DFT results

1. carbon dioxide [P42/mnm]: HSE06+D3 theoretical band gap 8.32 eV
2. W2MoS4Te2 [Cm], +2% strain along [010], no Poisson relaxation: rev-vdW-DF2 theoretical band gap 0.73 eV
3. C28H22O2S4 [P21/c], P = 3 GPa: DD-r²SCANH theoretical band gap 1.78 eV
4. IrPt5 [C2/m], P = 4 GPa: OFR2 theoretical band gap 0.00 eV